First-principles data

amorphous HfO2 with 6.7 OH/nm², reaction MoCl5 → MoCl4* + Cl*, 1.19 nm² cell, gas at 10 Pa by transition-state theory on optB88-vdW//r²SCAN+rVV10 (remark: r2SCAN+rVV10 missed its lab check on sticking probabilities; includes a rearrangement of the surface; one patch of a glass that a learned potential made; other bonds change too) -> log10 of the net turnover frequency in s⁻¹ at 150 °C, neglecting competing reactions 4.2, log10 of the net turnover frequency in s⁻¹ at 250 °C, neglecting competing reactions 4.1, log10 of the net turnover frequency in s⁻¹ at 350 °C, neglecting competing reactions 4.1, log10 of the net turnover frequency in s⁻¹ at 450 °C, neglecting competing reactions 3.9
amorphous Al2O3 with 7.2 OH per nm², reaction [C2H5O]* + MoOCl4 → Cl* + [C2H5O]MoOCl3 at a full inhibitor layer of ethanol (bound by EtOH + OH* → C2H5O* + H2O; 5.4 per nm²), less one molecule per cell,, 1.11 nm² cell, gas at 10 Pa by transition-state theory on HSE06-D3(BJ)//r²SCAN+rVV10 (remark: not checked against measurements; an unconfirmed saddle; one patch of a glass that a learned potential made; the slab has a lower form; with estimated vibrations) -> Arrhenius activation energy of the reaction from the adsorbed state at 400 °C 0.50 eV, log10 of the first-order rate constant for reaction of the adsorbed species, in s⁻¹, at 400 °C 9.5, base-10 logarithm of the reactive sticking coefficient, 400 °C -2.5
C54 TiSi2(001)/C/C54 TiSi2(001) stack with an interfacial C coverage of 3.4 atoms/nm², listed from the bottom up, close-packed rows parallel, with a the shortest axis and c the longest by DFT (r2SCAN) (remark: this method missed its lab check; an idealized interface) -> interface-stack work of separation, weakest plane 2.85 J m⁻²
gas-phase reaction SiI3OC(CH3)(CHC(CH3)(O)) → SiI2OC(CH3)(CHC(CH3)(O)) + I by r²SCAN+rVV10//PBE0-D3(BJ) -> reaction enthalpy at 298 K 129.8 kJ/mol